Computed values

SrIr3B2 (P6/mmm), 193Ir Mössbauer parameters; r2SCAN; electric quadrupole splitting at the iridium nucleus: 1.30 mm/s; V_zz at the Ir nucleus: 8.26 ×10²¹ V/m²; EFG asymmetry parameter η at the Ir site: 0.34
Rh contact on Cd2SeTe (110); r²SCAN with HSE06 band edges (remark: this method failed a lab check: a barrier's change between two contacts on one III–V crystal; this method failed a lab check: a barrier's change between two nitrides or other such compounds on Si or Ge); electron injection barrier: -0.15 eV; hole injection barrier: 1.25 eV
Hf2FeCo3 (R-3m); r2SCAN; universal anisotropy index A^U: 0.24
Sr2Cu(AsO4)2 (C2/m); r²SCAN+U; E_above_hull: 9 meV/atom